Simulation summary

We ran PBE on a neutral vacant Sr site in Cr1 O6 Sr2 V1 [Fm-3m] (40-atom cell) and found that its calculated energy separation between the highest filled and lowest empty states is 0.000 eV.
When a (001) slab of Mo1 Pt1 (about 10 Å thick ({10-10} on the underlying hexagonal axes), with Ir for the outermost Pt) is calculated with vdW-DF-cx, the workfunction is 4.72 eV.
We ran PBEsol on Ti3Co3Si2Ge [P-6] and found that its heat of formation is -0.80 eV per atom.
When a neutral vacant Zr site (site 2 of 2) in C2 Hf1 N3 Zr4 [C2/m] (30-atom cell) is calculated with PBE, the mean outward relaxation of the nearest neighbours around the defect is 0.123 Å and the largest host-atom relaxation distance is 0.138 Å.
We ran r2SCAN on a neutral Ti-on-Nb antisite defect in Nb1 O4 Ti1 [Pmma] (24-atom cell) and found that its DOS within ~0.4 eV of E_F is 0.568 states/eV per atom.
When the (010) surface of ordered Al0.75In0.25P0.5Sb0.5 [Cm] (6.3 Å film) is calculated with PBEsol, the ionization energy is 5.07 eV.
We ran EAM (force field) on Co3NiCu [Imm2] and found that its Hill-averaged shear modulus G_H is 66.72 GPa and its Young's modulus (Voigt–Reuss–Hill average) is 176.6 GPa.
We ran PBE on the (11-20) surface of ordered Mg0.5Zn0.5Te [P3m1] (8.9 Å film) and found that its ionization energy is 5.61 eV.